CuCoCa2N2 (Pmmm), point defect Ni_Co, 1/4 substitution | PBEsol (remark: doubtful: the moment doesn't fit the electron count, so bands are partly filled on this k-mesh) | electronic density of states near the Fermi level (within about 0.4 eV): 0.386 states/eV per atom | near-EF spin polarization: -1.49 % | cell spin magnetic moment: 0.533 μ_B | largest local spin magnetic moment μ_spin: 0.790 μ_B
GaNi2Pt (I-4m2), neutral point defect V_Ni (site 1 of 2), cell size N_atoms = 32 | r2SCAN | electronic density of states near the Fermi level (within about 0.4 eV): 1.117 states/eV per atom
CuAu3Mg4 (R-3m), neutral point defect V_Au (8-fold site), cell size N_atoms = 32 | SOGGA | electronic density of states near the Fermi level (within about 0.4 eV): 0.292 states/eV per atom
NbTaBa2O6 (Fm-3m), point defect Fe_Ta, 1/4 substitution | SCAN+rVV10 (remark: doubtful) | electronic density of states near the Fermi level (within about 0.4 eV): 0.254 states/eV per atom | cell spin magnetic moment: 3.278 μ_B
Ga3Ag3Ca (P2_1/m) | mBEEF | electronic density of states near the Fermi level (within about 0.4 eV): 0.352 states/eV per atom
InRu3Zr2 (P4/mmm), point defect Ni_Ru (next to 6 Ru and 8 Zr), 1/12 substitution | HSE06 | electronic density of states near the Fermi level (within about 0.4 eV): 0.289 states/eV per atom
MgAu14Cu (P4/mmm) | r2SCAN | electronic density of states near the Fermi level (within about 0.4 eV): 0.280 states/eV per atom
Mo3NbS7Se (Pm), neutral point defect Se_Mo (next to 6 S), cell size N_atoms = 24 | r2SCAN+D3(BJ) | electronic density of states near the Fermi level (within about 0.4 eV): 0.191 states/eV per atom
Hf2CN (Pmm2), point defect S_N (site 3 of 4), 1/8 substitution | LDA | electronic density of states near the Fermi level (within about 0.4 eV): 0.213 states/eV per atom
Ga4Ni3IrY2 (C222), point defect Cu_Ni (4-fold site), 1/9 substitution | HSE06 | electronic density of states near the Fermi level (within about 0.4 eV): 0.461 states/eV per atom
AgPtMo6 (Pm-3), neutral point defect Ag_Pt, cell size N_atoms = 32 | LDA | electronic density of states near the Fermi level (within about 0.4 eV): 0.892 states/eV per atom
Al4IrBa (Pmma) | HISS | electronic density of states near the Fermi level (within about 0.4 eV): 0.264 states/eV per atom